Calculated properties

DFT (r2SCAN) gives Zn3MgCd2O6 [P1] a ΔHf of -1.66 eV per atom.
DFT (r2SCAN) predicts that cadmium oxide [Fm-3m] (biaxially strained by -2.25% in the (110) plane, cell otherwise fixed) has a strain energy Es of 14.51 meV per atom and an average in-plane stress (tensile positive) of -8.379 GPa.
DFT (r2SCAN) predicts that LaSrO4 [Cm] (+2.25% biaxial strain parallel to (100)) (remark: doubtful: two programs disagree under PBEsol) has a shortest center-to-vertex distance in the O coordination polyhedron of 1.368 Å.
hybrid DFT (HSE06) gives BiInCdMg [Pmmm] (-2.4% [001] uniaxial strain) a lowest zone-center optical phonon frequency (negative if imaginary) of 12.45 cm-1.
DFT-PBEsol predicts that Mg2LaAs2 [P-3m1] has a compression modulus of 66 GPa.
r2SCAN+D4 predicts that ZnBa2H6 [P-3m1] (+1.2% biaxial strain parallel to (0001)) has a volume per atom of 13.4 Å3/atom.
DFT-PBEsol predicts that TlRbGeCl5Br [Imm2] has a compression modulus of 16 GPa.
PET-OMat-S (machine-learned potential) gives PbSn3Ni [C2221] a highest Gamma-point phonon wavenumber of the calculated cell of 182.9 cm-1.